Computed values

Compound & System & Functional & Remark & Result \\
\hline
Pt at the coincidence interface of Ru(0001) with Ti-terminated TiN(111) & one solute atom per 1.01 nm², matched at 16:13 surface cells, rotated by 13.9°, TiN strained by 0.3% and 0.3% & DFT (r2SCAN) & not checked against measurements; an idealized interface, with no sites tried inside the TiN; the conductor would break within itself first & free-surface segregation energy from a substitutional site in bulk Ru (negative if bound) (solute on the TiN fracture surface) -1.14 eV \\
Ga at the [1$\bar{1}$00](11$\bar{2}$1) STGB in hcp Ru (tilt axis [1$\bar{1}$00], boundary plane (11$\bar{2}$1)) & 1 solute atom per 0.84 nm² & DFT (r2SCAN) & not checked against measurements; the host has moments that may be an artifact & free-surface segregation energy from a substitutional site in bulk Ru (negative if bound) (solute left where the cleavage finds it) -2.00 eV \\